We ran HSE06 on r2SCAN geometries on an O atom (bonded to 3 In; to 4 In without the defect; 3.72 Å from the defect) at interstitial H (charge -1; as H on metal; nearest metals In at 1.8 Å, In at 2.3 Å, In at 2.4 Å, In at 3.6 Å and In at 3.7 Å) in amorphous In-Zn oxide (In:Zn = 5:1) (remark: such values missed their lab check; a learned potential made the glass; usually not the lowest form at this charge; includes a lasting rearrangement of the glass) and found that its ¹⁷O quadrupolar coupling constant C_Q is 3.99 MHz.
When an O atom (bonded to 4 Zn; 2.73 Å from the defect) at an O vacancy holding two H (charge 0; as two H on metals; the missing O was bonded to 4 Zn; nearest metals Zn at 1.9 Å, Zn at 1.9 Å, Zn at 2.3 Å, Zn at 2.4 Å and Zn at 3.1 Å) in amorphous indium zinc oxide with an atomic In:Zn ratio of 1:5 is calculated with r2SCAN meta-GGA (remark: such values missed their lab check; a learned potential made the glass), the ¹⁷O quadrupolar coupling constant C_Q is -2.99 MHz and the asymmetry ηQ of the quadrupole coupling tensor is 0.60.